First-principles data

Crystal, Space group, System, Method, Remark, Result, experimental value
(11-20) V4AuCuC2 surface, "P-6m2, #187", 4.3 Å film, HSE, -, mean density of states in a window of roughly ±0.2 eV centred on EF 0.368 states/eV per atom, -
MoRh2Zn, P4/mmm, -, HSE, -, mean density of states in a window of roughly ±0.2 eV centred on EF 0.422 states/eV per atom; average vF 7.745 10⁵ m/s, -
(11-20) BaSrAg2Zn2 surface, "P-3m1, #164", 6.9 Å film, GGA-PBEsol, doubtful, mean density of states in a window of roughly ±0.2 eV centred on EF 0.702 states/eV per atom, -
AuBi2Sb, "R-3m, #166", -, DFT-LDA, -, mean density of states in a window of roughly ±0.2 eV centred on EF 0.476 states/eV per atom; average vF 11.80 10⁵ m/s, -
(100) In2Sn5 surface, "Immm, #71", 8.4 Å film, WC, -, mean density of states in a window of roughly ±0.2 eV centred on EF 0.470 states/eV per atom, -
(100) Zr2InAl surface, "I-4m2, #119", 10.4 Å film, r2SCAN+D3(BJ)-ATM, -, mean density of states in a window of roughly ±0.2 eV centred on EF 0.796 states/eV per atom, -
Hf2Al, I4/mcm, "(100) surface, 13.5 Å film", BLYP, -, mean density of states in a window of roughly ±0.2 eV centred on EF 0.977 states/eV per atom, -
(10-10) Ti3Pd3Ge2Si surface, "P-62m, #189", 11.3 Å film, HSEsol, -, mean density of states in a window of roughly ±0.2 eV centred on EF 0.438 states/eV per atom, -
(010) LaYNiCu surface, "Amm2, #38", 7.5 Å film, TASK, -, mean density of states in a window of roughly ±0.2 eV centred on EF 0.548 states/eV per atom, -
(100) Hf5CN4 surface, "C2/m, #12", 9.2 Å film, HSEsol, -, mean density of states in a window of roughly ±0.2 eV centred on EF 0.217 states/eV per atom, -
(110) CrMnAl2 surface, "P4mm, #99", 6.1 Å film, HSEsol, -, mean density of states in a window of roughly ±0.2 eV centred on EF 0.252 states/eV per atom, -
SrCo2PAs, "I4mm, #107", -, GGA-PBEsol, -, mean density of states in a window of roughly ±0.2 eV centred on EF 0.756 states/eV per atom; spin polarization near EF 29.53 %; max. atomic spin moment ms 0.281 μ_B, -
Fe, P6/mmm, -, GGA-PBEsol, -, mean density of states in a window of roughly ±0.2 eV centred on EF 1.755 states/eV per atom; average vF 2.345 10⁵ m/s; max. atomic spin moment ms 0.000 μ_B, "Fe (fcc, Fm-3m): ordered moment 0.7 μB (for Fe, metastable fcc phase)"
(001) Au5Ag2In3 surface, "C2/c, #15", 7.7 Å film, r2SCAN+SOC, -, mean density of states in a window of roughly ±0.2 eV centred on EF 0.360 states/eV per atom, -
Sc4Ir2Si, -, "film, in (0001) orientation,, about 15 Å thick (on the ordered crystal's own axes), with Ti for the outermost Sc", r²SCAN, -, mean density of states in a window of roughly ±0.2 eV centred on EF 0.324 states/eV per atom; spin polarization near EF -42.73 %; max. atomic spin moment ms 0.763 μ_B, -
(100) Ti2Mo6Al surface, "C2/m, #12", 12.1 Å film, v2-sregTM, -, mean density of states in a window of roughly ±0.2 eV centred on EF 0.978 states/eV per atom, -
(0001) Bi3Se3O surface, "P6_3/m, #176", 6.0 Å film, r²SCAN, -, mean density of states in a window of roughly ±0.2 eV centred on EF 0.499 states/eV per atom, -
Sr2FeMoO6, "I4/m, #87", -, DFT-LDA, -, mean density of states in a window of roughly ±0.2 eV centred on EF 0.181 states/eV per atom; spin polarization near EF -97.91 %; max. atomic spin moment ms 3.685 μ_B, -
(010) ZrMoGe surface, "Pnma, #62", 5.3 Å film, r2SCAN+SOC, -, mean density of states in a window of roughly ±0.2 eV centred on EF 0.890 states/eV per atom, -
(100) IrPdGe2 surface, "Pmn2_1, #31", 5.4 Å film, HISS+SOC, -, mean density of states in a window of roughly ±0.2 eV centred on EF 0.293 states/eV per atom, -
(10-10) CoGa2Al6 surface, "P-62m, #189", 11.8 Å film, r2SCAN+rVV10, -, mean density of states in a window of roughly ±0.2 eV centred on EF 0.380 states/eV per atom, -
Co5Ni2, C2/m, "(001) surface, 10.8 Å film", r²SCAN, -, mean density of states in a window of roughly ±0.2 eV centred on EF 0.826 states/eV per atom; spin polarization near EF -65.09 %; max. atomic spin moment ms 2.175 μ_B, -
(100) LaPdZn2Si surface, "Imm2, #44", 8.5 Å film, rev-vdW-DF2, -, mean density of states in a window of roughly ±0.2 eV centred on EF 0.506 states/eV per atom, -
(110) W4Rh5Zn surface, "P4/mmm, #123", 7.8 Å film, HSE, doubtful, mean density of states in a window of roughly ±0.2 eV centred on EF 0.686 states/eV per atom, -
MoMnAs, -, "(110) film, about 8 Å thick (on the ordered crystal's own axes), with Ti for the outermost Mn", GGA-PBEsol, -, mean density of states in a window of roughly ±0.2 eV centred on EF 0.729 states/eV per atom, -
(110) full-Heusler MnCo2Al surface, -, 9.9 Å film, r²SCAN, -, mean density of states in a window of roughly ±0.2 eV centred on EF 0.539 states/eV per atom; spin polarization near EF -8.06 %; max. atomic spin moment ms 3.497 μ_B, -
V2MoTe6, "C2/m, #12", "2D form, 2 layers", HSEsol, doubtful, mean density of states in a window of roughly ±0.2 eV centred on EF 0.202 states/eV per atom, -
Hf2NiGeSi, C2/m, -, HSE, -, mean density of states in a window of roughly ±0.2 eV centred on EF 0.386 states/eV per atom, -
(010) La2Co2Ge2N surface, "C2/m, #12", 5.9 Å film, vdW-DF3-opt2, -, mean density of states in a window of roughly ±0.2 eV centred on EF 0.937 states/eV per atom, -
(100) La5PSb4 surface, "I4/mmm, #139", 9.0 Å film, DFT-LDA, -, mean density of states in a window of roughly ±0.2 eV centred on EF 0.276 states/eV per atom, -
(110) TiTaMoIr surface, "F-43m, #216", 8.9 Å film, r2SCAN+SOC, -, mean density of states in a window of roughly ±0.2 eV centred on EF 0.672 states/eV per atom, -
(11-20) TiWN2 surface, "P3m1, #156", 4.6 Å film, r2SCAN+D3(BJ), -, mean density of states in a window of roughly ±0.2 eV centred on EF 0.380 states/eV per atom, -